Compound & Symmetry & Case & Method & Remark & ³¹P Fermi contact hyperfine constant [MHz] & ³¹P anisotropic hyperfine coupling constant b (A∥ = a + 2b) [MHz] \\
\hline
zinc blende gallium monophosphide & F-43m, cubic & phosphorus–gallium divacancy (v$_{P}$–v$_{Ga}$), charge +2, spin 1, about Cs symmetry, nucleus: P with 3 Ga at 2.35 to 2.36 Å, with the most spin & r²SCAN on HSE06 geometries & the isotropic part lacks core polarization & 260 & 86.7 \\
zinc-blende InP & F-43m & vacancy of P, charge 0, spin 1/2, about D2d symmetry, nucleus: P with 4 In at 2.56 Å, 6.54 Å from the atom with the most spin, mean of 8 alike & r²SCAN on HSE06 geometries & this charge is never the stable one; a mean over unlike nuclei or directions; the isotropic part lacks core polarization & 19.2 & 2.38 \\
α-quartz silicon(IV) oxide & - & complex of a P atom occupying a Si lattice site and a P atom occupying a Si lattice site (P$_{Si}$–P$_{Si}$), charge +1, spin 1/2, about C1 symmetry, nucleus: P with 4 O at 1.56 to 1.93 Å, part of the defect and with the most spin & HSE06 hybrid DFT & this charge is never the stable one; the isotropic part lacks core polarization & 3665 & 157 \\
4H-SiC & P63mc & P on Si's site next to interstitial H, 4H polytype, charge +1, spin 1/2, on the hexagonal site of Si, about C3v symmetry, nucleus: P with 1 H at 1.75 Å and 3 C at 1.77 Å, part of the defect and with the most spin & r²SCAN on HSE06 geometries & this charge is never the stable one; the isotropic part lacks core polarization & 522 & 190 \\